compound; space group; system; functional; remark; result
moncheite (platinum ditelluride); -; isolated Mn solute atom; r²SCAN+rVV10; it replaces Pt; "ΔH_sol at saturation 0.14 eV; volume change of the host lattice 3.0 Å³ per solute atom; solute magnetic moment 3.9 μ_B"
zinc bis(trifluoromethanesulfonyl)imide (ZnC4N2S4O8F12); P21/c; (0 0 1) surface plane, terminated by F (out of NOF), with F, CF, NO (out of NOF), S, OF, S, O, C, O, ZnF4, O, C, O, S, OF, S and NOF beneath, from the bulk band edges; HSE06 hybrid DFT; -; E_vac − E_CBM 1.32 eV
La3CuO2S3; Pnma; N on S's site, site 4c at 0.09 0.25 0.43; r²SCAN with HSE06 band edges; -; "N_unpaired (q = 0) 1; N_unpaired (q = -1) 0.00"
Zr3SiC (0 1 1) surface; Cmcm; terminated by 2 Zr, with Zr beneath; r2SCAN meta-GGA; -; γ_surf 1.97 J/m2